compound & space group & case & theory & remark & result \\
\hline
Al5P4Sb & Cm & (010) surface, 4.0 Å film & r²SCAN+SOC & doubtful: it includes the strain energy of another functional's geometry & surface energy γ 0.71 J/m^2 \\
TeZr$_3$ (110) surface & P4/mmm & film thickness 5.2 Å & SCAN+rVV10 & - & DOS near E$_F$ (about ±0.2 eV) 1.397 states/eV per atom \\
YAu & Cmcm & (100) surface, 11.1 Å film & HSE06 & doubtful: it includes the strain energy of another functional's geometry & surface energy γ 1.13 J/m^2 \\
As$_2$SSc$_3$ & - & (010) surface slab, around 8 angstroms thick, outermost scandium swapped out for aluminum & BEEF-vdW & - & DOS near E$_F$ (about ±0.2 eV) 0.187 states/eV per atom \\
Ir4Co & - & (0001) film, about 11 Å thick ({111} on the underlying cubic axes), with Rh for the outermost Ir & GGA-PBEsol & - & DOS near E$_F$ (about ±0.2 eV) 1.403 states/eV per atom; spin polarisation near the Fermi level -7.52 %; maximum atom-resolved spin moment 1.473 Bohr magnetons \\
CaIn$_2$SnTe$_4$ & P2/m & Ca$_\text{i}^{0}$ defect, 32-site supercell, all Δμ = 0 relative to the elemental phases & LDA & doubtful: it includes the strain energy of another functional's geometry & ΔE$_f$ -2.01 eV \\
CaPb4S5 & I4/m & neutral H interstitial, 40-atom cell & HSE06 & - & calculated largest E$_g$ near the Fermi energy 1.573 eV; calculated energy separation between the highest filled and lowest empty states 0.000 eV \\
F$_8$Ni$_2$Pt & - & (001) surface slab, about 8 Å thick, orientation given in the ordered crystal's axes, with hydrogen in place of the outermost fluorine & HISS & - & VBM depth below vacuum 8.80 eV \\
MoS$_4$Se$_2$W$_2$ & P$\bar{6}$m2 & - & r²SCAN+D3(BJ) & - & calculated largest E$_g$ near the Fermi energy 1.103 eV; calculated energy separation between the highest filled and lowest empty states 1.103 eV \\
Hf$_2$PtSi$_3$ & Fmmm & - & r²SCAN & - & calculated density 10.61 g/cc; mean NN distance 2.477 Å; a 7.402 Å; b lattice parameter 7.910 Å; cell parameter along the c axis 13.61 Å; Pt–neighbour distance averaged over the 3 closest atoms 2.282 Å \\
Br$_2$Na$_4$O & I4/mmm & - & WC & - & calculated energy band gap 2.01 eV \\
AuGaS2 & R-3m & - & r²SCAN & - & calculated largest E$_g$ near the Fermi energy 0.984 eV; calculated energy separation between the highest filled and lowest empty states 0.984 eV \\